- GaIn2La3 [#164]: TM density of states within about 0.2 eV of the Fermi level 0.511 states/eV per atom
- CuAgScY [#216], (110) facet, 7.2 Å thin film: HSE06 density of states within about 0.2 eV of the Fermi level 0.705 states/eV per atom
- AgTiZr [#107], (110) facet, 8.7 Å thin film: PBEsol density of states within about 0.2 eV of the Fermi level 1.364 states/eV per atom
- Sn4FeMn [#97], (100) facet, 6.5 Å thin film: LDA density of states within about 0.2 eV of the Fermi level 0.763 states/eV per atom, spin polarisation near the Fermi level -40.50 %, largest spin moment on one atom 2.928 μB
- PtIr5 [#65], (100) facet, 7.7 Å thin film: MS-B86bl (remark: doubtful) density of states within about 0.2 eV of the Fermi level 1.362 states/eV per atom
- PdZn5 [P-62m], (10-10) surface, 8.2 Å film: r2SCAN density of states within about 0.2 eV of the Fermi level 0.227 states/eV per atom
- Cd2AgCe [#225]: PBEsol density of states within about 0.2 eV of the Fermi level 2.271 states/eV per atom, mean Fermi velocity 1.145 10⁵ m/s, spin polarisation near the Fermi level 76.84 %, largest spin moment on one atom 0.675 μB
- Hf3C2 [#166], (11-20) facet, 9.8 Å thin film: HSE06 density of states within about 0.2 eV of the Fermi level 0.479 states/eV per atom
- BaPtAl2 [Cmcm], (001) surface, 11.0 Å film: r2SCAN+SOC density of states within about 0.2 eV of the Fermi level 0.598 states/eV per atom
- CoFeMnTi [#216], (110) facet, 4.0 Å thin film: r2SCAN (remark: doubtful) density of states within about 0.2 eV of the Fermi level 0.702 states/eV per atom, spin polarisation near the Fermi level -39.71 %, largest spin moment on one atom 3.740 μB
- VTiHfSe6 [#8]: r2SCAN+D3(BJ) density of states within about 0.2 eV of the Fermi level 0.390 states/eV per atom, spin polarisation near the Fermi level 61.35 %, largest spin moment on one atom 1.464 μB
- Sc2SbSe [#187], (11-20) facet, 7.9 Å thin film: PBEsol density of states within about 0.2 eV of the Fermi level 0.685 states/eV per atom
- CrV8 [#139], (101) facet, 11.1 Å thin film: r2SCAN density of states within about 0.2 eV of the Fermi level 1.349 states/eV per atom
- CuTiZr2 [#123], (110) facet, 4.3 Å thin film: r2SCAN+D3(BJ)-ATM density of states within about 0.2 eV of the Fermi level 0.959 states/eV per atom
- SrPt2In3 [Cmcm], (110) surface, 6.7 Å film: PBEsol (remark: doubtful) density of states within about 0.2 eV of the Fermi level 0.516 states/eV per atom
- TiMo4 [R-3m], (0001) surface, 18.1 Å film: optB86b-vdW density of states within about 0.2 eV of the Fermi level 0.669 states/eV per atom